At the hybrid DFT (HSE06) level, a neutral missing Si atom (v$_{Si}$) in Au6 La1 Si2 (P4/mmm, no. 123) (36-atom supercell, elemental reference states) (remark: doubtful: it includes the strain energy of another functional's geometry) shows a formation enthalpy of 1.3 eV.

At the DFT (r2SCAN) level, N3 Ti2 Zr2 (110) (C2/m, no. 12) (9.0 Å thin film) shows a DOS within ~0.2 eV of E$_F$ of 0.516 states/eV per atom.